First-principles data

gallium arsenide [No. 216], gold on the gallium sublattice at the Ga-core 30° Shockley partial dislocation, Burgers vector 1/6⟨112⟩, line along ⟨110⟩, glide plane (111), core structure: glide set, with its core atoms paired along the line, one defect per 16.0 Å of line; HSE06 on r2SCAN geometries (remark: not checked against measurements); Fermi level above the bulk VBM at which the defect in the bulk changes between charge states -1 and -2: 0.70 eV
gallium nitride [No. 186], Ca_Ga at a c-type screw threading dislocation, pure screw, b = [0001] along its own line, minimum-energy core found, single defect in a cell 10.4 Å long along the line; r²SCAN (remark: not checked against measurements); Fermi level above the bulk VBM at which the defect at the core changes between charge states +1 and 0: 1.11 eV; Fermi level above the bulk VBM at which the defect at the core changes between charge states 0 and -1: 1.33 eV; Fermi level above the bulk VBM at which the defect in the bulk changes between charge states 0 and -1: 0.14 eV